Computed values

formula  symmetry  case  functional  result
InAl3O6  Cm, monoclinic  constrained to the InGa3O6 lattice  PBEsol  theoretical smallest direct gap 1.857 eV
VPtS2Se2  C2/m  -  r²SCAN+rVV10  density of states within about 0.2 eV of the Fermi level 0.365 states/eV per atom; spin polarisation near the Fermi level 58.63 %; largest spin moment on one atom 1.441 μB
ZrTiSi2  P2_1/m, monoclinic  -  RPBE  density of states within about 0.2 eV of the Fermi level 0.293 states/eV per atom
CaCdMg10  P6/mmm  -  PET-OMAD-S (machine-learned potential)  elastic constant C44 13.33 GPa; Poisson's ratio (Hill average) 0.280; longitudinal speed of sound in a polycrystal 4.887 km/s; transverse speed of sound in a polycrystal 2.703 km/s; elastic Debye temperature 304.9 K